DFT results

Within DD-r2SCAN, a pair made of a tin-for-gallium substitution and a gallium vacancy defect (Sn_Ga–Vac_Ga) in indium gallium zinc oxide [P2/m] (with its cations ordered, net spin 1 μB at charge +1 and 2 μB at charge 0, in a metastable form at charge +1) (remark: may be a broken-symmetry spin state; one charge is never the lowest (negative U); the spin is unsure; from an extrapolated curve; such barriers missed their lab check, and real ones can be far lower) is found to have a classical hole capture barrier at charge 0 from the configuration coordinate diagram of 0.01 eV.
Sc on Al's site next to a vacancy of Al in wurtzite AlN [P63mc] (net spin 2 μB at charge -1 and 1 μB at charge -2) was studied in r2SCAN meta-GGA (remark: from an extrapolated curve; such barriers missed their lab check, and real ones can be far lower), where its classical hole capture barrier at charge -2 from the configuration coordinate diagram equals 1.02 eV.
Within HSE06 hybrid DFT, silicon on the hafnium site (Si_Hf) in zircon-type hafnium(IV) silicate (net spin 0 μB at charge 0 and 1 μB at charge -1) (remark: from an extrapolated curve; such barriers missed their lab check, and real ones can be far lower) is found to have a classical electron-capture energy barrier from the crossing of the configuration-coordinate curves, initial charge 0 of 0.00 eV.
C on O's site next to interstitial H in HfZrO4 [Pc] (on the O site with 2 Hf + 1 Zr neighbours at a mean 2.11 Å, net spin 1 μB at charge 0 and 0 μB at charge -1, in a metastable form at charge -1) was studied in HSE06 hybrid DFT (remark: one charge is never the lowest (negative U); such barriers missed their lab check, and real ones can be far lower), where its classical electron-capture energy barrier from the crossing of the configuration-coordinate curves, initial charge 0 equals 0.88 eV and its Marcus barrier for electron capture in charge state 0 equals 0.65 eV.
Ga on Zn's site next to a vacancy of O in wurtzite ZnO [P63mc] (net spin 0 μB at charge +3 and 1 μB at charge +2, in a metastable form at charge +2) was studied in r2SCAN meta-GGA (remark: one charge is never the lowest (negative U); the pair isn't bound at some charges; such barriers missed their lab check, and real ones can be far lower), where its classical hole capture barrier at charge +2 from the configuration coordinate diagram equals 0.01 eV.
Within HISS, a carbon-for-aluminum substitution (C_Al) in α-aluminum(III) oxide [R-3c] (net spin 1 μB at charge +2 and 0 μB at charge +1) (remark: such barriers missed their lab check, and real ones can be far lower) is found to have a classical hole capture barrier at charge +1 from the configuration coordinate diagram of 0.03 eV and a Marcus activation energy for hole capture by the defect in charge state +1 of 0.04 eV.
Within DD-r2SCAN, Al on Si's site next to O on N's site in β-Si3N4 [P63/m] (on the N site with 3 Si neighbours at a mean 1.73 Å, net spin 0 μB at charge 0 and 1 μB at charge -1) (remark: one charge is never the lowest (negative U); one vibration describes it poorly; from an extrapolated curve; such barriers missed their lab check, and real ones can be far lower) is found to have a classical electron-capture energy barrier from the crossing of the configuration-coordinate curves, initial charge 0 of 0.50 eV, a Marcus barrier for electron capture in charge state 0 of 0.28 eV and a Marcus activation energy for hole capture by the defect in charge state -1 of 0.68 eV.
A vacancy of Al in zinc-blende AlAs [F-43m] (net spin 2 μB at charge -1 and 1 μB at charge -2) was studied in HISS (remark: the spin is unsure; from an extrapolated curve; such barriers missed their lab check, and real ones can be far lower), where its classical electron-capture energy barrier from the crossing of the configuration-coordinate curves, initial charge -1 equals 0.41 eV and its classical hole capture barrier at charge -2 from the configuration coordinate diagram equals 1.03 eV.
Within HISS, a pair made of a calcium-for-gallium substitution and an oxygen vacancy defect (Ca_Ga–Vac_O) in beta-gallium sesquioxide [C2/m] (on the O site with 3 Ga neighbours at a mean 1.91 Å and the Ga site with 6 O neighbours at a mean 2.00 Å, net spin 1 μB at charge +2 and 0 μB at charge +1, in a metastable form at charge +2) (remark: such barriers missed their lab check, and real ones can be far lower) is found to have a classical electron-capture energy barrier from the crossing of the configuration-coordinate curves, initial charge +2 of 1.88 eV and a Marcus barrier for electron capture in charge state +2 of 1.70 eV.
Within r2SCAN meta-GGA, a pair made of a gallium-for-silicon substitution and hydrogen in an interstitial position (Ga_Si–H_i) in 4H-carborundum (on the quasi-cubic site of Si, net spin 1 μB at charge -1 and 0 μB at charge -2) (remark: one charge is never the lowest (negative U); the pair isn't bound at some charges; from an extrapolated curve; such barriers missed their lab check, and real ones can be far lower) is found to have a classical hole capture barrier at charge -2 from the configuration coordinate diagram of 0.28 eV.
Within HISS, a gold-for-zirconium substitution (Au_Zr) in monoclinic zirconium(IV) oxide [P21/c] (net spin 0 μB at charge -1 and 1 μB at charge -2) (remark: such barriers missed their lab check, and real ones can be far lower) is found to have a classical electron-capture energy barrier from the crossing of the configuration-coordinate curves, initial charge -1 of 0.11 eV and a Marcus barrier for electron capture in charge state -1 of 0.10 eV.
Within r2SCAN meta-GGA, a pair made of substitutional gold and a silicon self-interstitial (Au_Si–Si_i) in elemental silicon-I (net spin 0 μB at charge +1 and 1 μB at charge 0) (remark: it has rearranged away from the named sites; one charge is never the lowest (negative U); one vibration describes it poorly; from an extrapolated curve; such barriers missed their lab check, and real ones can be far lower) is found to have a classical electron-capture energy barrier from the crossing of the configuration-coordinate curves, initial charge +1 of 0.00 eV and a Marcus barrier for electron capture in charge state +1 of 0.00 eV.
Se on O's site in bixbyite In2O3 [Ia-3] (net spin 1 μB at charge +3 and 0 μB at charge +2, in a metastable form at charge +2) was studied in r2SCAN meta-GGA (remark: it has rearranged away from the named sites; one charge is never the lowest (negative U); the host also self-traps holes; such barriers missed their lab check, and real ones can be far lower), where its classical hole capture barrier at charge +2 from the configuration coordinate diagram equals 0.05 eV and its Marcus activation energy for hole capture by the defect in charge state +2 equals 0.05 eV.
Within HISS, a pair made of a beryllium-for-gallium substitution and a scandium-for-gallium substitution (Be_Ga–Sc_Ga) in wurtzite gallium mononitride [P63mc] (net spin 1 μB at charge 0 and 0 μB at charge -1) (remark: such barriers missed their lab check, and real ones can be far lower) is found to have a classical electron-capture energy barrier from the crossing of the configuration-coordinate curves, initial charge 0 of 1.94 eV.
Within HSE06 hybrid DFT, a pair made of a nitrogen-for-oxygen substitution and an oxygen vacancy defect (N_O–Vac_O) in baddeleyite-type hafnium(IV) oxide (on the O site with 3 Hf neighbours at a mean 2.08 Å and the O site with 3 Hf neighbours at a mean 2.08 Å, net spin 1 μB at charge +2 and 0 μB at charge +1, in a metastable form at charge +1) (remark: one charge is never the lowest (negative U); such barriers missed their lab check, and real ones can be far lower) is found to have a classical electron-capture energy barrier from the crossing of the configuration-coordinate curves, initial charge +2 of 1.60 eV and a Marcus barrier for electron capture in charge state +2 of 1.48 eV.
Within DD-r2SCAN, an oxygen vacancy defect (Vac_O) in romarchite (tin(II) oxide) (net spin 0 μB at charge +2 and 1 μB at charge +1) (remark: one charge is never the lowest (negative U); from an extrapolated curve; such barriers missed their lab check, and real ones can be far lower) is found to have a classical electron-capture energy barrier from the crossing of the configuration-coordinate curves, initial charge +2 of 0.00 eV, a Marcus barrier for electron capture in charge state +2 of 0.00 eV and a Marcus activation energy for hole capture by the defect in charge state +1 of 0.02 eV.
Within HSE06 hybrid DFT, a germanium-for-lanthanum substitution (Ge_La) in A-lanthanum sesquioxide (net spin 1 μB at charge 0 and 0 μB at charge -1, in a metastable form at charge -1) (remark: one charge is never the lowest (negative U); one vibration describes it poorly; such barriers missed their lab check, and real ones can be far lower) is found to have a classical electron-capture energy barrier from the crossing of the configuration-coordinate curves, initial charge 0 of 0.12 eV and a Marcus barrier for electron capture in charge state 0 of 0.06 eV.
An arsenic self-interstitial (As_i) in zinc-blende gallium monoarsenide [F-43m] (net spin 0 μB at charge +1 and 1 μB at charge 0, in a metastable form at charge 0) was studied in r2SCAN meta-GGA (remark: one vibration describes it poorly; such barriers missed their lab check, and real ones can be far lower), where its classical electron-capture energy barrier from the crossing of the configuration-coordinate curves, initial charge +1 equals 0.27 eV and its classical hole capture barrier at charge 0 from the configuration coordinate diagram equals 0.08 eV.
Mn on Si's site in Si2N2O [Cmc21] (net spin 4 μB at charge -1 and 5 μB at charge -2) was studied in HSE06 hybrid DFT (remark: such barriers missed their lab check, and real ones can be far lower), where its classical electron-capture energy barrier from the crossing of the configuration-coordinate curves, initial charge -1 equals 0.81 eV, its Marcus barrier for electron capture in charge state -1 equals 0.71 eV and its Marcus activation energy for hole capture by the defect in charge state -2 equals 1.75 eV.
Within HISS, a zirconium vacancy defect (Vac_Zr) in zirconium(IV) silicate [I41/amd] (net spin 0 μB at charge 0 and 1 μB at charge -1, in a metastable form at charge -1) (remark: a lower electronic state was found; one charge is never the lowest (negative U); the carrier changes its orbital on the way; one vibration describes it poorly; from an extrapolated curve; such barriers missed their lab check, and real ones can be far lower) is found to have a classical electron-capture energy barrier from the crossing of the configuration-coordinate curves, initial charge 0 of 0.01 eV.
A tin vacancy defect (Vac_Sn) in rutile tin(IV) oxide (net spin 1 μB at charge -3 and 0 μB at charge -4) was studied in DD-r2SCAN (remark: an unsure charge correction; the carrier changes its orbital on the way; from an extrapolated curve; such barriers missed their lab check, and real ones can be far lower), where its classical hole capture barrier at charge -4 from the configuration coordinate diagram equals 0.72 eV.
An osmium-for-titanium substitution (Os_Ti) in rutile titanium(IV) oxide [P42/mnm] (net spin 1 μB at charge -1 and 0 μB at charge -2) was studied in HSE06 hybrid DFT (remark: the spin is unsure; depends on the cell's size; such barriers missed their lab check, and real ones can be far lower), where its classical electron-capture energy barrier from the crossing of the configuration-coordinate curves, initial charge -1 equals 0.01 eV and its Marcus barrier for electron capture in charge state -1 equals 0.01 eV.
A gallium vacancy defect (Vac_Ga) in zinc-blende gallium monophosphide [F-43m] (net spin 2 μB at charge -1 and 1 μB at charge -2) was studied in r2SCAN meta-GGA (remark: the carrier changes its orbital on the way; from an extrapolated curve; such barriers missed their lab check, and real ones can be far lower), where its classical hole capture barrier at charge -2 from the configuration coordinate diagram equals 0.58 eV.
Within r2SCAN meta-GGA, Fe on Ge's site in rutile GeO2 [P42/mnm] (net spin 3 μB at charge +1 and 2 μB at charge 0) (remark: one charge would lose its carrier to a band; such barriers missed their lab check, and real ones can be far lower) is found to have a classical electron-capture energy barrier from the crossing of the configuration-coordinate curves, initial charge +1 of 1.54 eV and a classical hole capture barrier at charge 0 from the configuration coordinate diagram of 0.21 eV.